Computed values

Q: What does G0W0@ωB97X-D3(BJ)//ωB97X-D3(BJ) give for gaseous TeO2Cl (name: chlorodioxotellurium) (remark: not checked against measurements)?
A: The IE of occupied level 13, numbered from the top with degenerate levels merged is 15.3 eV, the IE of occupied level 14, numbered from the top with degenerate levels merged is 15.7 eV, the IE of occupied level 15, numbered from the top with degenerate levels merged is 20.0 eV, the IE of occupied level 16, numbered from the top with degenerate levels merged is 25.9 eV, the IE of occupied level 17, numbered from the top with degenerate levels merged is 28.8 eV and the IE of occupied level 18, numbered from the top with degenerate levels merged is 29.5 eV.

Q: What does G0W0@ωB97X-D3(BJ)//ωB97X-D3(BJ) give for gaseous Ta(SiH3)F4 (name: tetrafluoro(silyl)tantalum) (remark: not checked against measurements)?
A: The IE of occupied level 13, numbered from the top with degenerate levels merged is 36.2 eV and the IE of occupied level 14, numbered from the top with degenerate levels merged is 37.0 eV.